1. LaCu2InSi (#129): r2SCAN average interband dielectric loss factor ε″ over the 800–2500 nm band 22
2. YV2Ir2 (#139): r2SCAN average interband dielectric loss factor ε″ over the 800–2500 nm band 33
3. ZrGaAl (Pnma): r2SCAN average interband dielectric loss factor ε″ over the 800–2500 nm band 37
4. NiPt3 (#12): r2SCAN average interband dielectric loss factor ε″ over the 800–2500 nm band 68
5. Ti5WGa4 (#123): r2SCAN average interband dielectric loss factor ε″ over the 800–2500 nm band 36
6. LaNi4In6 (I-42m): r2SCAN average interband dielectric loss factor ε″ over the 800–2500 nm band 33
7. Ta3W3Mo2 (#71): r2SCAN average interband dielectric loss factor ε″ over the 800–2500 nm band 36
8. Ca2SnAs2 (#127): r2SCAN+rVV10 average interband dielectric loss factor ε″ over the 800–2500 nm band 28
9. W5P4 (#87): r2SCAN average interband dielectric loss factor ε″ over the 800–2500 nm band 21
10. HfTa2Ga4 (I4/mmm): r2SCAN average interband dielectric loss factor ε″ over the 800–2500 nm band 38
11. HfPd2Cu (#123): r2SCAN average interband dielectric loss factor ε″ over the 800–2500 nm band 17
12. Ba3InAlSi2 (#44): r2SCAN average interband dielectric loss factor ε″ over the 800–2500 nm band 9.5
13. Sr2AlSi (#11): r2SCAN average interband dielectric loss factor ε″ over the 800–2500 nm band 9.3
14. Rh2TaGe (#63): r2SCAN average interband dielectric loss factor ε″ over the 800–2500 nm band 23
15. Zr4TaRu5 (#123): r2SCAN average interband dielectric loss factor ε″ over the 800–2500 nm band 32
16. Hf4TiIn3 (#123): r2SCAN average interband dielectric loss factor ε″ over the 800–2500 nm band 31